RPA run on otavite (CdCO3) [R-3c], on the r2SCAN structure finished: cohesive energy = 4.59 eV per atom
r²SCAN+rVV10 run on CsB3O5 [P212121] finished: cohesive energy = 6.40 eV per atom
r²SCAN run on monoclinic GaBr3 [P21/c] finished: cohesive energy = 2.64 eV per atom; vs measured: GaBr3 (phase not stated): cohesive energy = 2.64 eV per atom (heats of formation)
r²SCAN+rVV10 run on monoclinic K3CdB5O10 [P21/c] (remark: it relaxed far from the starting structure) finished: cohesive energy = 5.81 eV per atom
r²SCAN run on tetragonal Eu2ZnGe2OS6 [P-421m] finished: cohesive energy = 4.27 eV per atom
r²SCAN run on L12 YPt3 finished: cohesive energy = 6.33 eV per atom
r²SCAN run on CaTaO2N [Pmc21] finished: cohesive energy = 6.75 eV per atom
r²SCAN run on orthorhombic NaGe3P3 [Pmc21] finished: cohesive energy = 3.49 eV per atom
r²SCAN+rVV10 run on Nb3Au [Pm-3n] finished: cohesive energy = 6.16 eV per atom
r²SCAN run on rhombohedral MnPSe3 [R-3] finished: cohesive energy = 3.35 eV per atom
diffusion Monte Carlo run on monoclinic KClO3, on the r2SCAN structure finished: cohesive energy = 2.78 eV per atom
r²SCAN run on monoclinic Pb2Nb2O3(SeO3)4 [C2/c] finished: cohesive energy = 4.66 eV per atom
r²SCAN+rVV10 run on double perovskite Ba2NiWO6 finished: cohesive energy = 6.18 eV per atom
r²SCAN run on orthorhombic Ca10Ge16B6O51 [Pba2] finished: cohesive energy = 5.62 eV per atom
RPA run on antifluorite Na2Te, on the r2SCAN+rVV10 structure finished: cohesive energy = 2.57 eV per atom; vs measured: cohesive energy = 2.52 eV per atom (heats of formation)
r²SCAN run on monoclinic Ga4SnS7 [Pc] finished: cohesive energy = 3.70 eV per atom
r²SCAN run on cubic NbN [Fm-3m] finished: cohesive energy = 6.70 eV per atom; vs measured: cohesive energy = 7.49 eV per atom (NaCl type)
r²SCAN run on monoclinic RhSi [P21/c] finished: cohesive energy = 5.88 eV per atom
r²SCAN run on tetragonal Nb5Ga3 [I4/mcm] finished: cohesive energy = 5.50 eV per atom
r²SCAN run on CuAu-type NbIr finished: cohesive energy = 7.37 eV per atom
r²SCAN run on BaSi2O5 [Pnma] finished: cohesive energy = 6.37 eV per atom
r²SCAN+rVV10 run on Zr2SnC MAX phase finished: cohesive energy = 6.70 eV per atom
r²SCAN run on orthorhombic RbCuZrS3 [Cmcm] finished: cohesive energy = 4.68 eV per atom
RPA run on B2 TiNi [Pm-3m], on the r2SCAN structure finished: cohesive energy = 4.76 eV per atom